Within r2SCAN meta-GGA, an In atom (neighbours O at 2.05, 2.08, 2.19, 2.19 and 2.20 Å; nearest metal Zn at 3.03 Å; 4.69 Å from the defect) at an O vacancy (charge +1; the missing O was bonded to 2 Ga and 1 Zn; nearest metals Ga at 1.8 Å, Zn at 2.1 Å, Ga at 2.5 Å, In at 3.4 Å and In at 3.7 Å) in a-InGaZnO4 (low density, 5.24 g/cc) (remark: not checked against measurements; a learned potential made the glass; this method's Ga and In couplings were 30 to 70% too small in two measured radicals; the isotropic part lacks core polarization; this form is never the stable one in HSE06) is found to have a ¹¹⁵In isotropic hyperfine coupling constant of 39.9 MHz, a ¹¹⁵In HFCC (smallest-magnitude principal component) of 38.5 MHz, a ¹¹⁵In hyperfine coupling tensor principal component (intermediate in magnitude) of 39.2 MHz and an A_max(¹¹⁵In) (hyperfine principal value of largest magnitude) of 42.0 MHz.